The (001) face of W₂Sc₂C₃ in C2/m (10.3 Å film) was studied in DFT-PBEsol, where its calculated bandgap equals 0.00 eV.

Within OFR2, a Pt dopant on a Ti site in L12 Pd₃Ti (1 in 8) is found to have a substitution energy of 2.20 eV.

Within DFT (r2SCAN), Ga₃In₃PSb₅ in Cm is found to have a lattice parameter a of 14.58 Å, a lattice parameter b of 4.408 Å and a lattice parameter c of 12.48 Å.

CuNi5Te8 in I-4m2 was studied in rMS-RPBEl, where its average DOS within approximately ±0.4 eV of the Fermi level equals 0.609 states/eV per atom.

The (11-20) surface of UHg2 in P6/mmm (5.1 Å film) was studied in DFT (r2SCAN), where its work function equals 3.93 eV.

Within DFT-PBEsol, MgIn8 in I4/mmm is found to have a lowest zone-centre optic mode frequency (negative when imaginary) of 32.37 cm-1.

The (100) surface of Li2InSbSe4 in I-4m2 (13.9 Å film) was studied in DFT (LDA), where its average DOS within approximately ±0.2 eV of the Fermi level equals 0.077 states/eV per atom.

Within DFT (r2SCAN), Cu₃La₂Ca in P4/mmm is found to have a lattice parameter a of 3.597 Å and a lattice parameter c of 10.94 Å.